First-principles data

crystal	symmetry	case	functional	remark	result
Y2BaS3(10-10) surface	P-3m1	d_slab = 13.8 Å	r2SCAN	-	surface energy per unit area 1.21 J/m^2
TaAl7	Fm-3m	Pb substituting for Al (next to 10 Al and 2 Ta), 1 in 56	r2SCAN	-	electronic density of states near the Fermi level (within about 0.4 eV) 0.570 states/eV per atom
CsLaTe2	R3m	(11-20) surface, 7.0 Å film	PBEsol+D3(BJ)	-	valence band maximum below the vacuum level 3.72 eV
Ga3AlBa2Se8	Pm	-	r2SCAN	-	theoretical band-gap energy 2.48 eV
NiAs-type CuSn	-	vanadium-for-Sn substitution, substituted fraction x = 1/16	mBEEF	doubtful: it includes the strain energy of another functional's geometry	substitutional energy 1.23 eV
MgSr8Ba2(001) surface	C2/m	d_slab = 8.7 Å	r2SCAN	-	surface energy per unit area 0.48 J/m^2
Te2As2S	-	two-dimensional crystal	PBEsol	-	cell parameter a 5.662 Å; b 6.867 Å; thickness t measured between outermost atomic centres 5.665 Å
NbPtSi	Pnma	(010) surface, 5.7 Å film	LDA	doubtful: it includes the strain energy of another functional's geometry	surface energy per unit area 2.81 J/m^2
Cd2OS	Cmc21	neutral Cd vacancy (4-fold site), 32-atom cell	r2SCAN	doubtful: a label or description may not fit the structure that was computed	average displacement of first-nearest-neighbor atoms away from the defect site 0.267 Å
WHfO4(110) surface	I4_1md	d_slab = 9.6 Å	MS-PBEl	-	CBM depth below vacuum 4.00 eV
Al4Ir5Mo	P4/mmm	-	PBEsol	-	electronic density of states near the Fermi level (within about 0.2 eV) 0.322 states/eV per atom
BaCaCdAsBi(010) surface	Cmc2_1	d_slab = 9.3 Å	PBEsol	-	CBM depth below vacuum 1.78 eV